Computed values

rev-vdW-DF2 run on reaction Al(N(CH3)2)(hfac)* → Al(hfac)* + N(CH3)2* on Al/Cu-terminated θ-CuAl2(101), hfac: hexafluoroacetylacetonate finished: transition-state Al–N bond length for the bond being broken = 3.21 Å, TS imaginary mode frequency with a frozen slab (absolute value) = 168 1/cm, net charge on the adsorbate at the saddle point (Bader partitioning) = -1.32 e, E_ZPE(TS) − E_ZPE(IS) = -0.05 eV